DFT results

[DFT-r2SCAN] LaY3Sc4O12 in Pm: formation energy = -3.8 eV per atom
[r²SCAN with the gap of HSE06, with independent particles] AgMg2AlTe4 in I-42m: highest principal long-wave refractive index = 2.47, energy of the single oscillator that stands for its dispersion = 5.3 eV
[DFT-r2SCAN] Lu3Al (10-11) in P63/mmc: surface energy = 1.3 J/m²
[Boltzmann equation in r²SCAN, with O's mass set to 79] Ca6ZrO8 in Fm-3m, temperature: 300, grain: 20, mass of: O, mass: 79.0: share of the lattice thermal conductivity that is tunnelling between modes at 300 K by the Boltzmann equation in r2SCAN, with one element's mass changed = 7.46 %, share of the heat-carrying phonons' scattering that is by four-phonon collisions at 300 K by the Boltzmann equation in r2SCAN, with one element's mass changed = 6.2 %, free path beyond which half of the heat is carried at 300 K by the Boltzmann equation in r2SCAN, with one element's mass changed = 26.7 nm, lattice thermal conductivity along a at 300 K by the Boltzmann equation in r2SCAN, with one element's mass changed = 5.04 W/(m K), lattice thermal conductivity along b at 300 K by the Boltzmann equation in r2SCAN, with one element's mass changed = 5.04 W/(m K), lattice thermal conductivity along c at 300 K by the Boltzmann equation in r2SCAN, with one element's mass changed = 5.04 W/(m K)